Task: estimate the HISS result for an As dangling bond (backed by one Al, one Ga and one In) with added OH near the interface of Al2O3 on As-terminated In0.5Ga0.5As(001) (0.8 Å into the In0.5Ga0.5As from interface 2, the lower As-terminated (001) face of In0.5Ga0.5As against Al2O3) (remark: one site in one model; the site was built around H, so may be tight; a lower structure may be missing; the passivant doesn't stay bonded at the defect; the defect moves or rebonds away from this site; not checked against measurements).
Answer: free-radical OH binding energy (positive for binding), total charge -1 unchanged 3.55 eV and binding energy (positive if bound) relative to a free OH radical (Fermi level at the CBM of In0.5Ga0.5As) 3.80 eV

Task: estimate the HSE result for a Si dangling bond (backed by two O and one Ge) with added OH near the interface of SiO2 on Ge(001) (1.1 Å into the amorphous SiO2 from interface 2) (remark: one site in one model; a nearby site is lower; a lower state of another sort isn't counted; the site was built around H, so may be tight; a lower structure may be missing; not checked against measurements).
Answer: free-radical OH binding energy (positive for binding), total charge 0 unchanged 5.50 eV